DFT results

With DFT-PBEsol, we obtain for BaBi2Al2O7 (R32) (remark: without LO-TO splitting) a top zone-centre optical mode of 920 cm-1.
Calculations on TaWCo4 (Cmmm) (on the lattice of TaWMo4) with DFT-HSE06 yield a calculated band gap of 0.0 eV.
Calculations on Na2TlPSe4 (I-42m) (at 4 GPa) with HSE12s (remark: without LO-TO splitting) yield a top zone-centre optical mode of 458 cm-1.
Calculations on CSi7 (R3) with DFT-PBEsol (remark: doubtful: the cells may differ in a second way, such as a distortion that only some of them made, so their differences needn't come from the stated change) yield a frequency of the lowest Γ-point optical mode (negative values denote imaginary frequencies) of 126.7 cm-1.
Calculations on Mo4InC2As (#187) (lattice fixed to that of V4InC2As) with DFT-PBEsol yield an ab-plane electron-phonon resistivity at 300 K of 28.32 micro-ohm cm, a phonon-limited resistivity along the c axis at 300 K of 126.3 micro-ohm cm, an electron-phonon mass enhancement parameter λ of 0.953 and an electron MFP at 300 K of 2.567 nm.
With DFT-PBEsol, we obtain for NaTaF6 (#225) (remark: doubtful) a hole effective mass (harmonic mean over directions) of 5.621 m₀.
With TASK, we obtain for K2ScSbTe3S (Pm) a calculated band gap of 2.1 eV.
Calculations on Mn2FeSi (F-43m) with PBEsol+DMFT (remark: not the ground state) yield a largest persistent d-electron local moment in the paramagnet of 2.720 Bohr magnetons and a largest equal-time local magnetic moment of any d shell of 3.067 Bohr magnetons.